Formula & Case & Functional & Remark & Result \\
\hline
amorphous TiO₂ with 4.1 OH/nm² & tetrakis(dimethylamido)hafnium adsorbed on a full inhibitor layer of ethanol (bound by EtOH + OH* → C2H5O* + H2O; 4.1 per nm²), 1.46 nm² cell & HSE06-D3(BJ)//r2SCAN+rVV10 & not checked against measurements; one patch of a glass that a learned potential made & molecular adsorption energy (negative if bound) -1.67 eV \\
polar orthorhombic (Pca2_1) Hf₀.₅Zr₀.₅O₂, Sn on 6.25% of cation sites, uncompensated O vacancies on 3.12% of O sites & stress-free, one quasi-random Hf15Zr15Sn2O62 cell, uniform polarization reversal through the tetragonal structure & PBEsol & not checked against measurements; the tetragonal structure is distorted & switching barrier 62.3 meV per formula unit; energy of the reversed state relative to the start, with the dopants left in place 56.6 meV per formula unit; spontaneous polarization (half the charge switched along c) 44.8 μC/cm² \\
gas-phase dissociation CoCp2 → CoCp + Cp & - & r2SCAN-D4//ωB97X-D3(BJ) & not checked against measurements; a ground state's spin is unsure & bond dissociation energy at 0 K 3.98 eV \\
the reaction Ti(CH3CH(CH3)O)3(NH3)* → Ti(CH3CH(CH3)O)2(NH3)* + CH3CH(CH3)O* on N/Ti-terminated TiN(100) & - & RPBE//rev-vdW-DF2 & this method puts whole depositions too far uphill & reaction energy (each species adsorbed separately) 0.21 eV \\